{"compound": "sapphire (alumina)", "system": "Mg-for-Al substitution complexed with a N-for-O substitution", "method": "HSE06", "total magnetic moment in charge state +3 [μB]": 1, "total magnetic moment in charge state +2 [μB]": 0, "total magnetic moment in charge state +1 [μB]": 1, "total magnetic moment in charge state 0 [μB]": 2, "total magnetic moment in charge state -1 [μB]": 1}
{"compound": "hafnium oxide", "space_group": "Pca2_1", "system": "Sc-for-Hf substitution complexed with a Ti-for-Hf substitution", "method": "HSE06", "remark": "some electrons of Sc_Hf–Ti_Hf(-6) may be the host's own; Sc_Hf–Ti_Hf(-6) may not be converged; shallow levels aren't counted", "minimum stable charge [e]": -6}